First-principles data

| Formula | Space group | Case | Functional | Remark | Result |
|---|---|---|---|---|---|
| MgYPt2 | No. 225 | (110)-oriented surface, 7.0 Å thick layer | r2SCAN | doubtful | density of states N(E) averaged over approximately E_F ± 0.2 eV 0.270 states/eV per atom |
| AgAuCdO4 | No. 2 | - | r2SCAN | - | ΔE_mix vs. I41/a Ag2CdO4 and I41/a Au2CdO4 -5.051 meV per atom |
| 1T-PtSe2 | - | substitutional Cd on the Pt site, substitution level 1/9 | LDA | - | density of states N(E) averaged over approximately E_F ± 0.4 eV 0.281 states/eV per atom |
| TiPd2In | No. 194 | (10-10)-oriented surface, 11.4 Å thick layer | r2SCAN | - | E_vac − E_F 4.5 eV |